Relaxed structures from a DFT study of Co on Mo's site beside an adatom of H in free-standing monolayer 2H-MoS2

They can include metastable forms and reference structures, such as a clean host or a free molecule. Learned potentials proposed many of the starting structures, and made any amorphous part.

A slab (CoHMo35S72), relaxed in HSE06:
109
Lattice="18.902 0 0 -9.451 16.3696 0 0 0 19" pbc="T T F"
S 3.166 1.828 7.337
S 0.031 1.976 7.282
S 1.598 4.639 7.329
S 15.786 1.737 7.445
S 6.312 1.814 7.369
S 9.471 1.809 7.392
S 12.635 1.799 7.422
S 7.891 4.538 7.383
S 11.043 4.528 7.397
S 14.192 4.518 7.399
S -1.579 4.576 7.376
S 4.742 4.561 7.359
S -3.154 7.283 7.385
S -0.002 7.316 7.366
S 3.162 7.311 7.371
S 6.309 7.275 7.389
S 9.458 7.26 7.398
S 12.608 7.258 7.396
S -4.736 10.005 7.39
S -1.582 10.022 7.385
S 1.579 10.029 7.39
S 4.73 10.014 7.406
S 7.866 9.984 7.424
S 11.02 9.983 7.411
S -6.342 12.729 7.388
S -3.168 12.74 7.388
S 0.004 12.745 7.396
S 3.174 12.744 7.43
S -7.963 15.491 7.401
S -4.748 15.456 7.364
S -1.577 15.462 7.387
S 1.599 15.459 7.415
S 6.33 12.732 7.476
S 9.401 12.684 7.451
S 4.789 15.447 7.482
S 8.098 15.512 7.786
Co 0.273 0.393 8.745
Mo 3.121 0.002 8.891
Mo 6.279 0 8.92
Mo 4.729 2.737 8.899
Mo 7.882 2.719 8.928
Mo -1.527 2.753 8.915
Mo 1.592 2.821 8.858
Mo 6.307 5.448 8.924
Mo 9.462 5.439 8.94
Mo 12.618 5.438 8.945
Mo -3.146 5.462 8.934
Mo 0.015 5.498 8.905
Mo 3.166 5.486 8.906
Mo -4.723 8.184 8.939
Mo -1.576 8.2 8.927
Mo 1.576 8.202 8.925
Mo 4.727 8.184 8.938
Mo 11.036 8.159 8.948
Mo -3.161 10.92 8.934
Mo -0.006 10.924 8.938
Mo 12.6 10.91 8.945
Mo -1.586 13.647 8.935
Mo -4.756 13.653 8.927
Mo -0.001 16.367 8.944
Mo 11.041 2.716 8.951
Mo 14.21 2.715 8.968
Mo 7.878 8.158 8.953
Mo 3.149 10.911 8.958
Mo 6.287 10.881 8.985
Mo 9.448 10.863 8.981
Mo 1.574 13.641 8.96
Mo 4.732 13.623 9.013
Mo 10.963 13.574 8.952
Mo 3.163 16.363 8.983
Mo 7.888 13.526 9.098
Mo 6.317 16.334 9.078
S -8.083 15.548 10.318
S 3.132 1.834 10.424
S 0.061 1.853 10.363
S 6.285 1.82 10.462
S 9.448 1.814 10.488
S 12.615 1.824 10.513
S 15.808 1.836 10.528
S 4.723 4.543 10.458
S 7.876 4.533 10.477
S 11.036 4.536 10.492
S 14.198 4.547 10.498
S -1.546 4.573 10.46
S 1.593 4.592 10.451
S 9.46 7.247 10.494
S -3.142 7.283 10.481
S 0.003 7.294 10.47
S 3.148 7.281 10.473
S 6.295 7.25 10.486
S 12.617 7.258 10.491
S 7.869 9.948 10.522
S -4.725 10.006 10.488
S -1.584 10.014 10.48
S 1.561 10.004 10.488
S 4.704 9.971 10.511
S 11.051 9.964 10.504
S -6.316 12.743 10.491
S -3.174 12.745 10.474
S -0.02 12.736 10.491
S 3.126 12.714 10.524
S -4.78 15.477 10.462
S -1.6 15.466 10.478
S 1.558 15.459 10.507
S 6.259 12.64 10.585
S 9.498 12.638 10.568
S 4.688 15.444 10.563
S 7.813 15.342 10.774
H 6.962 14.891 11.718

A slab (CoHMo35S72, net moment 2 μB), relaxed in HSE06:
109
Lattice="18.902 0 0 -9.451 16.3696 0 0 0 19" pbc="T T F"
S -4.712 9.987 7.745
S 4.712 9.987 7.745
S 7.867 9.981 7.731
S 11.035 9.981 7.731
S -6.269 12.702 7.712
S -3.139 12.727 7.744
S 3.139 12.727 7.744
S 6.269 12.701 7.712
S 9.451 12.698 7.7
S -7.837 15.425 7.708
S 7.837 15.425 7.708
S -4.713 15.467 7.749
S 4.714 15.467 7.748
S 6.283 1.831 7.782
S 9.451 1.823 7.768
S 12.619 1.831 7.782
S 3.095 1.854 7.847
S 15.807 1.854 7.846
S 4.708 4.544 7.802
S 7.869 4.542 7.771
S 11.033 4.542 7.771
S 14.194 4.544 7.802
S -3.138 7.263 7.785
S 0 7.253 7.813
S 3.139 7.263 7.785
S 6.292 7.26 7.761
S 9.451 7.26 7.751
S 12.61 7.26 7.761
S -1.569 9.992 7.763
S 1.569 9.992 7.763
S 0 12.73 7.752
S -1.574 15.467 7.758
S 1.574 15.467 7.758
S -1.552 4.519 7.869
S 1.553 4.519 7.869
S 0 1.597 8.214
Co 9.451 15.886 9.104
Mo -7.852 13.603 9.238
Mo 7.852 13.603 9.238
Mo 9.451 0 9.309
Mo 7.876 2.726 9.32
Mo 11.026 2.726 9.32
Mo 6.302 5.456 9.326
Mo 9.451 5.453 9.311
Mo 12.601 5.456 9.326
Mo -4.726 8.187 9.311
Mo -1.577 8.195 9.335
Mo 1.577 8.195 9.335
Mo 4.726 8.187 9.311
Mo 7.875 8.178 9.294
Mo 11.027 8.178 9.294
Mo -6.293 10.902 9.28
Mo -3.148 10.912 9.298
Mo 0 10.917 9.307
Mo 3.148 10.912 9.298
Mo 6.294 10.902 9.279
Mo 9.451 10.896 9.265
Mo -4.722 13.632 9.284
Mo -1.573 13.642 9.299
Mo 1.574 13.642 9.299
Mo 4.723 13.632 9.284
Mo -6.269 16.366 9.307
Mo -3.148 16.367 9.311
Mo 3.148 16.367 9.311
Mo 6.269 16.366 9.307
Mo 4.726 2.732 9.358
Mo 14.176 2.732 9.358
Mo -3.156 5.476 9.365
Mo 0 5.474 9.407
Mo 3.156 5.476 9.365
Mo -1.603 2.792 9.504
Mo 1.603 2.792 9.504
S -7.934 15.471 10.723
S 7.934 15.471 10.723
S 9.451 7.28 10.847
S -4.731 10.013 10.845
S 4.731 10.013 10.845
S 7.88 10.006 10.826
S 11.023 10.006 10.826
S -6.307 12.724 10.822
S -3.154 12.731 10.84
S 0 12.738 10.85
S 3.154 12.731 10.84
S 6.308 12.724 10.822
S 9.451 12.725 10.791
S 3.192 1.778 10.931
S 6.317 1.807 10.876
S 9.451 1.813 10.864
S 12.585 1.807 10.876
S 15.71 1.778 10.931
S 7.883 4.547 10.866
S 11.019 4.547 10.866
S 4.747 4.559 10.897
S 14.155 4.559 10.897
S -3.166 7.313 10.885
S 0 7.327 10.906
S 3.167 7.313 10.885
S 6.31 7.286 10.858
S 12.593 7.286 10.858
S -1.579 10.026 10.862
S 1.579 10.026 10.862
S -4.719 15.432 10.851
S 4.72 15.432 10.85
S -1.573 15.453 10.855
S 1.574 15.453 10.855
S -1.617 4.651 10.98
S 1.617 4.652 10.98
H 0 0.844 11.156
S 0 2.184 11.3

A slab (CoHMo35S72, net moment 4 μB), relaxed in HSE06:
109
Lattice="18.902 0 0 -9.451 16.3696 0 0 0 19" pbc="T T F"
S 3.196 1.845 7.313
S 6.329 1.824 7.337
S 0.014 1.866 7.332
S -1.578 4.565 7.344
S 1.591 4.584 7.323
S 4.745 4.569 7.338
S -0.001 7.286 7.347
S 3.154 7.289 7.346
S -6.286 12.72 7.343
S -3.142 12.725 7.346
S -7.828 15.448 7.331
S -4.686 15.455 7.322
S -1.561 15.456 7.345
S 9.466 1.82 7.357
S 12.607 1.809 7.384
S 15.753 1.772 7.415
S 11.034 4.546 7.363
S 14.178 4.535 7.37
S 7.891 4.555 7.35
S -3.155 7.274 7.357
S 6.309 7.287 7.357
S 9.454 7.282 7.363
S 12.601 7.275 7.362
S -4.728 10 7.357
S -1.577 10.002 7.352
S 1.572 10.006 7.357
S 4.719 10.003 7.371
S 7.87 10.013 7.384
S 11.016 10.01 7.369
S 0.001 12.727 7.357
S 3.143 12.727 7.386
S 6.277 12.724 7.409
S 9.411 12.756 7.414
S 4.708 15.443 7.41
S 1.572 15.454 7.371
S 7.936 15.495 7.661
Co 0.329 0.19 8.795
Mo 3.217 0.028 8.859
Mo 6.318 0 8.886
Mo 9.446 -0.001 8.907
Mo 4.752 2.743 8.876
Mo 7.889 2.733 8.895
Mo 11.028 2.729 8.916
Mo 14.174 2.729 8.934
Mo -1.57 2.77 8.897
Mo 1.633 2.772 8.859
Mo -3.148 5.459 8.908
Mo 0.007 5.467 8.89
Mo 3.159 5.471 8.887
Mo 6.312 5.464 8.896
Mo 9.458 5.46 8.906
Mo 12.605 5.458 8.912
Mo -4.725 8.185 8.907
Mo -1.577 8.186 8.901
Mo 1.574 8.185 8.899
Mo 4.722 8.18 8.907
Mo 7.878 8.185 8.916
Mo 11.03 8.187 8.912
Mo -6.297 10.913 8.908
Mo -3.15 10.911 8.9
Mo -0.007 10.909 8.905
Mo 3.136 10.901 8.921
Mo 6.277 10.891 8.941
Mo 9.451 10.91 8.933
Mo -7.836 13.625 8.896
Mo -4.713 13.642 8.889
Mo -1.575 13.639 8.899
Mo 1.557 13.634 8.921
Mo 3.12 16.36 8.941
Mo 4.693 13.622 8.962
Mo 7.798 13.557 9.016
Mo 6.189 16.344 9.017
S -7.893 15.5 10.35
S 0.026 1.784 10.351
S 3.181 1.836 10.415
S 6.311 1.824 10.433
S 7.88 4.549 10.447
S 1.591 4.554 10.434
S 4.735 4.553 10.433
S 0.001 7.275 10.445
S 3.146 7.27 10.448
S -3.15 12.733 10.444
S -4.712 15.469 10.433
S -1.582 15.459 10.447
S 9.446 1.821 10.454
S 12.588 1.826 10.477
S 15.765 1.849 10.483
S -1.556 4.565 10.453
S 11.027 4.552 10.459
S 14.179 4.559 10.465
S -3.148 7.278 10.453
S 6.301 7.269 10.454
S 9.456 7.273 10.459
S 12.605 7.277 10.458
S -4.721 10.004 10.453
S -1.581 10 10.451
S 1.558 9.991 10.458
S 4.699 9.973 10.473
S 7.876 9.987 10.477
S 11.038 9.999 10.465
S -6.275 12.74 10.452
S -0.02 12.723 10.458
S 3.106 12.706 10.483
S 6.226 12.657 10.534
S 9.484 12.728 10.482
S 4.624 15.433 10.534
S 1.535 15.452 10.473
S 7.763 15.395 10.623
H 7.042 14.978 11.687

A slab (CoHMo35S72), relaxed in HSE06:
109
Lattice="18.902 0 0 -9.451 16.3696 0 0 0 19" pbc="T T F"
S 3.175 1.833 7.299
S 6.321 1.821 7.332
S 0.009 1.875 7.295
S -1.586 4.558 7.342
S 1.585 4.591 7.31
S 4.737 4.563 7.332
S 0 7.29 7.342
S 3.157 7.294 7.346
S -6.296 12.717 7.341
S -3.138 12.724 7.342
S -7.822 15.44 7.295
S -4.683 15.446 7.31
S -1.555 15.456 7.346
S 9.464 1.817 7.36
S 12.607 1.806 7.393
S 15.745 1.767 7.425
S 11.03 4.543 7.367
S 14.173 4.53 7.373
S 7.885 4.552 7.351
S -3.155 7.275 7.354
S 6.306 7.287 7.36
S 9.45 7.28 7.366
S 12.598 7.273 7.362
S -4.728 9.999 7.353
S -1.572 10.005 7.351
S 1.583 10.015 7.362
S 4.731 10.018 7.382
S 7.868 10.014 7.393
S 11.01 10.008 7.373
S 0.014 12.733 7.362
S 3.168 12.742 7.403
S 9.403 12.751 7.425
S 1.59 15.457 7.382
S 6.315 12.759 7.451
S 4.756 15.458 7.451
S 8.067 15.57 7.773
Co 0.416 0.24 8.691
Mo 1.587 2.767 8.834
Mo -6.261 16.36 8.834
Mo 9.45 -0.001 8.91
Mo 4.735 2.733 8.865
Mo 7.879 2.729 8.895
Mo 11.024 2.729 8.922
Mo 14.169 2.729 8.945
Mo -1.591 2.756 8.895
Mo -3.15 5.46 8.905
Mo 0.006 5.466 8.88
Mo 3.155 5.466 8.88
Mo 6.303 5.458 8.895
Mo 9.452 5.457 8.908
Mo 12.601 5.458 8.914
Mo -4.726 8.184 8.904
Mo -1.576 8.187 8.896
Mo 1.575 8.188 8.897
Mo 4.724 8.184 8.91
Mo 7.875 8.182 8.922
Mo 11.027 8.184 8.914
Mo -6.297 10.911 8.904
Mo -3.149 10.911 8.896
Mo -0.001 10.912 8.906
Mo 3.145 10.909 8.93
Mo 9.448 10.906 8.944
Mo -7.859 13.613 8.895
Mo -4.714 13.642 8.88
Mo -1.572 13.639 8.897
Mo 1.569 13.639 8.931
Mo -3.139 16.368 8.88
Mo 6.29 10.9 8.957
Mo 4.714 13.635 8.989
Mo 3.134 16.367 8.957
Mo 15.692 -0.001 9.07
Mo 7.846 13.59 9.07
S 0.012 1.747 10.307
S -7.932 15.506 10.306
S 3.146 1.816 10.387
S 6.292 1.819 10.427
S 1.58 4.542 10.42
S 4.722 4.539 10.427
S 7.871 4.544 10.446
S -1.556 4.563 10.443
S 0.001 7.273 10.439
S 3.145 7.266 10.445
S -1.579 10.001 10.448
S -6.278 12.74 10.443
S -3.152 12.734 10.439
S -4.727 15.466 10.42
S -1.586 15.459 10.445
S 9.437 1.821 10.457
S 12.582 1.832 10.49
S 15.762 1.877 10.511
S 11.022 4.553 10.462
S 14.177 4.566 10.468
S -3.146 7.279 10.45
S 6.296 7.262 10.456
S 9.454 7.269 10.462
S 12.605 7.277 10.458
S -4.72 10.005 10.45
S 1.561 9.992 10.46
S 4.705 9.975 10.481
S 7.878 9.98 10.489
S 11.043 9.994 10.468
S -0.017 12.725 10.46
S 3.115 12.711 10.498
S 9.507 12.711 10.511
S 1.541 15.456 10.481
S 6.248 12.664 10.557
S 4.641 15.448 10.557
S 7.777 15.403 10.744
H 6.957 14.929 11.705

A slab (CoHMo35S72, charge -1, net moment 1 μB), relaxed in r2SCAN+rVV10:
109
Lattice="19.0338 0 0 -9.5169 16.4837 0 0 0 19" pbc="T T F"
S 3.187 1.838 7.319
S 6.362 1.83 7.349
S 1.579 4.599 7.335
S -7.825 15.523 7.284
S -4.687 15.539 7.317
S -0.011 1.821 7.353
S 9.524 1.83 7.379
S 12.678 1.82 7.414
S 15.815 1.797 7.436
S -1.607 4.574 7.361
S 4.76 4.591 7.354
S 7.932 4.587 7.372
S 11.1 4.581 7.388
S 14.264 4.575 7.399
S -3.176 7.325 7.376
S -0.002 7.327 7.37
S 3.174 7.336 7.371
S 6.345 7.341 7.382
S 9.511 7.338 7.388
S 12.682 7.331 7.385
S -4.755 10.066 7.374
S -1.576 10.067 7.373
S 1.597 10.078 7.384
S 4.765 10.092 7.403
S 7.922 10.095 7.413
S 11.088 10.087 7.393
S -6.327 12.798 7.357
S -3.145 12.802 7.358
S 0.022 12.814 7.381
S 3.196 12.834 7.424
S 9.469 12.854 7.435
S -1.555 15.557 7.363
S 1.603 15.561 7.398
S 6.366 12.868 7.468
S 4.794 15.58 7.467
S 8.148 15.725 7.803
Co 0.505 0.166 8.717
Mo -6.272 16.449 8.849
Mo 4.763 2.745 8.889
Mo 7.927 2.747 8.921
Mo 1.575 2.765 8.866
Mo 11.089 2.751 8.949
Mo 17.365 2.766 8.932
Mo -3.169 5.503 8.937
Mo -0.003 5.485 8.914
Mo 3.164 5.491 8.911
Mo 6.339 5.497 8.923
Mo 9.511 5.501 8.937
Mo 12.68 5.505 8.943
Mo -4.756 8.244 8.935
Mo -1.587 8.239 8.929
Mo 1.585 8.239 8.929
Mo 4.754 8.242 8.94
Mo 7.926 8.247 8.95
Mo 11.1 8.25 8.942
Mo -6.334 10.987 8.932
Mo -3.163 10.982 8.925
Mo 0.004 10.983 8.936
Mo -7.902 13.709 8.913
Mo -4.73 13.728 8.902
Mo -1.574 13.728 8.924
Mo -3.15 16.475 8.903
Mo 0.002 16.479 8.936
Mo 14.246 2.756 8.974
Mo 3.169 10.986 8.959
Mo 6.336 10.991 8.982
Mo 9.516 10.997 8.969
Mo 1.583 13.733 8.957
Mo 4.753 13.743 9.014
Mo 3.151 16.476 8.982
Mo 15.793 0.048 9.089
Mo 7.913 13.717 9.084
S -0.019 1.669 10.303
S -7.937 15.608 10.343
S 3.163 1.812 10.413
S 6.332 1.826 10.458
S 9.496 1.832 10.49
S 12.653 1.843 10.524
S 1.575 4.547 10.461
S -1.578 4.58 10.491
S 4.747 4.562 10.461
S 7.918 4.576 10.48
S 11.091 4.589 10.497
S 14.266 4.609 10.503
S -3.168 7.33 10.491
S 0 7.312 10.476
S 3.163 7.308 10.482
S 6.336 7.316 10.492
S 9.515 7.328 10.497
S 12.688 7.336 10.495
S -4.748 10.076 10.488
S -1.584 10.066 10.486
S 1.577 10.059 10.498
S 4.743 10.053 10.515
S 7.933 10.065 10.521
S 11.118 10.076 10.501
S -6.313 12.83 10.473
S -3.163 12.816 10.474
S -0.01 12.81 10.496
S 3.146 12.806 10.531
S 9.571 12.823 10.537
S -4.738 15.561 10.453
S -1.589 15.562 10.478
S 1.554 15.562 10.517
S 15.83 1.904 10.559
S 6.309 12.778 10.582
S 4.682 15.572 10.588
S 7.849 15.556 10.764
H 7.021 15.064 11.716

A slab (CoHMo35S72, charge -1, net moment 1 μB), relaxed in r2SCAN+rVV10:
109
Lattice="19.0338 0 0 -9.5169 16.4837 0 0 0 19" pbc="T T F"
S 7.921 10.052 7.737
S 11.114 10.059 7.743
S -6.325 12.814 7.727
S 3.144 12.807 7.748
S 6.285 12.769 7.708
S 9.516 12.797 7.712
S 7.846 15.494 7.689
S 6.34 1.84 7.796
S 9.525 1.832 7.778
S 12.715 1.836 7.789
S 3.151 1.89 7.848
S 15.931 1.855 7.845
S 4.75 4.587 7.812
S 7.933 4.574 7.78
S 11.119 4.571 7.78
S 14.303 4.568 7.811
S -3.157 7.309 7.795
S -0.001 7.295 7.822
S 3.156 7.312 7.789
S 6.338 7.313 7.769
S 9.523 7.313 7.761
S 12.704 7.311 7.772
S 4.733 10.048 7.75
S -4.75 10.064 7.76
S -1.587 10.06 7.774
S 1.57 10.057 7.77
S -3.173 12.823 7.761
S -0.01 12.815 7.762
S -7.939 15.58 7.759
S -4.759 15.59 7.76
S -1.587 15.572 7.769
S 1.58 15.568 7.766
S 4.736 15.565 7.754
S -1.55 4.533 7.876
S 1.573 4.537 7.876
S 0.027 1.557 8.248
Co 9.409 15.948 9.126
Mo 7.866 13.677 9.245
Mo 3.229 0.059 9.338
Mo 7.943 2.746 9.337
Mo 11.114 2.741 9.336
Mo 6.354 5.5 9.341
Mo 9.526 5.491 9.327
Mo 12.698 5.491 9.342
Mo -4.756 8.244 9.329
Mo 1.585 8.248 9.35
Mo 4.754 8.24 9.325
Mo 7.932 8.238 9.309
Mo 11.109 8.238 9.311
Mo -6.342 10.992 9.301
Mo -3.174 10.99 9.318
Mo -0.007 10.989 9.325
Mo 3.159 10.981 9.312
Mo 6.325 10.967 9.291
Mo 9.513 10.977 9.279
Mo -7.911 13.724 9.262
Mo -4.767 13.741 9.308
Mo -1.588 13.737 9.319
Mo 1.576 13.73 9.315
Mo 4.738 13.712 9.294
Mo -3.168 16.474 9.333
Mo 0.001 16.479 9.327
Mo 3.167 16.473 9.326
Mo 6.309 16.467 9.315
Mo 14.288 2.74 9.37
Mo 4.777 2.764 9.376
Mo -3.166 5.504 9.38
Mo 0.009 5.5 9.42
Mo 3.175 5.519 9.38
Mo -1.587 8.247 9.352
Mo -1.59 2.782 9.507
Mo 1.659 2.792 9.515
S -8.045 15.64 10.716
S 7.931 10.078 10.847
S 11.096 10.083 10.85
S 6.326 12.795 10.845
S 9.504 12.822 10.808
S 7.952 15.531 10.751
S 6.377 1.821 10.9
S 9.527 1.824 10.888
S 12.685 1.813 10.897
S 15.841 1.778 10.945
S 4.787 4.604 10.919
S 7.946 4.581 10.889
S 11.106 4.576 10.889
S 14.267 4.579 10.917
S 6.355 7.34 10.88
S 9.521 7.333 10.869
S 12.685 7.335 10.882
S -3.184 7.354 10.908
S 0.001 7.366 10.928
S 3.185 7.362 10.909
S -4.769 10.087 10.871
S -1.594 10.091 10.888
S 1.583 10.09 10.886
S 4.754 10.075 10.867
S -6.364 12.835 10.853
S -3.184 12.825 10.867
S -0.006 12.822 10.876
S 3.164 12.812 10.863
S 4.748 15.53 10.868
S -4.759 15.554 10.889
S -1.583 15.559 10.884
S 1.583 15.555 10.879
S 3.251 1.82 10.968
S -1.613 4.655 10.995
S 1.636 4.668 11.002
H 0.012 0.812 11.117
S 0.033 2.151 11.311

A slab (CoHMo35S72, charge -1, net moment 3 μB), relaxed in r2SCAN+rVV10:
109
Lattice="19.0338 0 0 -9.5169 16.4837 0 0 0 19" pbc="T T F"
S 3.205 1.849 7.319
S 0.013 1.866 7.324
S 1.593 4.617 7.329
S -7.893 15.56 7.323
S -4.721 15.553 7.328
S 6.367 1.832 7.351
S 9.532 1.828 7.377
S 12.699 1.818 7.407
S 15.859 1.771 7.434
S -1.592 4.584 7.36
S 4.771 4.597 7.35
S 7.942 4.584 7.37
S 11.111 4.575 7.385
S 14.278 4.561 7.392
S -3.177 7.323 7.376
S -0.004 7.337 7.363
S 3.174 7.342 7.363
S 6.35 7.339 7.377
S 9.518 7.333 7.385
S 12.688 7.324 7.384
S -4.762 10.07 7.376
S -1.587 10.072 7.371
S 1.585 10.079 7.377
S 4.755 10.081 7.392
S 7.924 10.087 7.407
S 11.09 10.083 7.393
S -6.343 12.812 7.361
S -3.164 12.81 7.363
S 0.005 12.816 7.377
S 3.174 12.82 7.41
S 6.338 12.833 7.444
S 9.464 12.845 7.433
S -1.571 15.56 7.363
S 1.592 15.559 7.393
S 4.766 15.554 7.444
S 8.027 15.624 7.699
Co 0.353 0.203 8.745
Mo 3.226 0.008 8.865
Mo 7.938 2.747 8.919
Mo 11.105 2.745 8.945
Mo -1.589 2.769 8.918
Mo 1.621 2.789 8.864
Mo 4.774 2.755 8.892
Mo -3.166 5.495 8.934
Mo 0.005 5.502 8.909
Mo 3.173 5.505 8.906
Mo 6.349 5.499 8.919
Mo 9.521 5.496 8.934
Mo 12.693 5.493 8.941
Mo -4.757 8.242 8.934
Mo -1.588 8.242 8.926
Mo 1.583 8.243 8.924
Mo 4.753 8.239 8.933
Mo 7.93 8.243 8.945
Mo 11.105 8.244 8.941
Mo -6.34 10.992 8.934
Mo -3.172 10.986 8.926
Mo -0.006 10.985 8.932
Mo -7.915 13.722 8.919
Mo -4.749 13.736 8.909
Mo -1.586 13.731 8.924
Mo -3.162 16.477 8.906
Mo -0.004 16.479 8.933
Mo 14.277 2.742 8.965
Mo 3.159 10.98 8.951
Mo 6.324 10.974 8.972
Mo 9.514 10.991 8.965
Mo 1.572 13.728 8.951
Mo 4.732 13.72 8.997
Mo 3.15 16.472 8.972
Mo 7.88 13.681 9.058
Mo 6.271 16.463 9.058
S 0.022 1.736 10.336
S -8.001 15.635 10.337
S 3.182 1.836 10.427
S 6.342 1.83 10.46
S 9.507 1.83 10.487
S 12.678 1.836 10.515
S 15.881 1.861 10.529
S -1.564 4.582 10.48
S 1.591 4.572 10.458
S 4.757 4.575 10.46
S 7.928 4.576 10.478
S 11.103 4.581 10.494
S 14.282 4.589 10.5
S -3.167 7.327 10.487
S 0 7.321 10.475
S 3.164 7.316 10.478
S 6.34 7.317 10.487
S 9.52 7.323 10.494
S 12.693 7.327 10.493
S 4.734 10.045 10.509
S -4.755 10.076 10.488
S -1.592 10.069 10.485
S 1.569 10.059 10.493
S 7.93 10.059 10.515
S 11.116 10.072 10.5
S -6.33 12.837 10.48
S -3.176 12.822 10.475
S -0.02 12.811 10.493
S 3.132 12.796 10.524
S 9.553 12.819 10.53
S -4.761 15.574 10.458
S -1.598 15.565 10.478
S 1.55 15.559 10.509
S 6.286 12.754 10.569
S 4.671 15.548 10.57
S 7.828 15.508 10.74
H 6.986 15.018 11.681

A slab (CoHMo35S72, charge -1, net moment 3 μB), relaxed in r2SCAN+rVV10:
109
Lattice="19.0338 0 0 -9.5169 16.4837 0 0 0 19" pbc="T T F"
S 7.92 10.047 7.736
S 11.114 10.047 7.736
S -4.744 10.061 7.748
S 4.744 10.061 7.748
S -6.314 12.791 7.716
S -3.16 12.819 7.75
S 3.16 12.818 7.749
S 6.314 12.791 7.716
S 9.517 12.777 7.707
S -7.906 15.534 7.719
S 7.907 15.534 7.72
S 6.321 1.838 7.788
S 9.517 1.833 7.775
S 12.713 1.838 7.788
S 3.104 1.866 7.846
S 15.931 1.866 7.846
S 4.737 4.571 7.805
S 7.922 4.569 7.776
S 11.112 4.569 7.776
S 14.297 4.571 7.804
S -3.161 7.324 7.783
S 0 7.324 7.808
S 3.161 7.324 7.783
S 6.334 7.308 7.765
S 9.517 7.306 7.756
S 12.7 7.308 7.765
S -1.58 10.071 7.765
S 1.58 10.071 7.765
S 0 12.824 7.757
S -4.753 15.572 7.754
S -1.587 15.575 7.766
S 1.586 15.575 7.766
S 4.751 15.571 7.752
S -1.564 4.579 7.853
S 1.565 4.577 7.854
S -0.001 1.701 8.166
Co 9.518 16.024 9.147
Mo 7.927 2.741 9.334
Mo 11.107 2.741 9.333
Mo 6.341 5.491 9.336
Mo 9.517 5.486 9.323
Mo 12.693 5.491 9.336
Mo -4.757 8.247 9.321
Mo 4.757 8.247 9.321
Mo 7.928 8.23 9.305
Mo 11.106 8.23 9.305
Mo -1.588 8.262 9.342
Mo 1.588 8.262 9.342
Mo -6.334 10.978 9.292
Mo -3.169 10.991 9.31
Mo 0 10.998 9.319
Mo 3.169 10.991 9.31
Mo 6.335 10.978 9.292
Mo 9.517 10.964 9.278
Mo -4.754 13.726 9.298
Mo -1.584 13.737 9.313
Mo 1.584 13.737 9.313
Mo 4.754 13.726 9.298
Mo 7.911 13.677 9.255
Mo 11.123 13.677 9.254
Mo -6.324 16.468 9.317
Mo -3.174 16.477 9.326
Mo 0 16.482 9.324
Mo 3.174 16.477 9.326
Mo 6.323 16.466 9.315
Mo 4.749 2.745 9.367
Mo 14.285 2.745 9.366
Mo -3.174 5.525 9.369
Mo 0 5.533 9.405
Mo 3.174 5.525 9.37
Mo -1.601 2.838 9.486
Mo 1.603 2.835 9.487
S -8.005 15.573 10.741
S 8.005 15.574 10.739
S 7.932 10.07 10.845
S 11.102 10.07 10.845
S -6.35 12.81 10.845
S 6.35 12.81 10.845
S 9.517 12.796 10.817
S 3.184 1.794 10.937
S 6.351 1.818 10.896
S 9.517 1.825 10.885
S 12.684 1.818 10.895
S 15.852 1.793 10.935
S 4.77 4.586 10.911
S 7.934 4.576 10.885
S 11.1 4.576 10.885
S 14.264 4.586 10.911
S 6.35 7.333 10.875
S 9.517 7.326 10.865
S 12.684 7.333 10.875
S -3.187 7.37 10.901
S 0 7.389 10.921
S 3.187 7.369 10.901
S -4.762 10.084 10.865
S -1.589 10.1 10.881
S 1.589 10.1 10.881
S 4.762 10.084 10.865
S -3.175 12.821 10.863
S 0 12.828 10.872
S 3.175 12.821 10.862
S -4.762 15.541 10.873
S 4.761 15.54 10.873
S -1.586 15.561 10.878
S 1.586 15.561 10.877
S -1.623 4.696 10.986
S 1.623 4.694 10.985
H -0.004 0.862 11.097
S 0 2.202 11.293
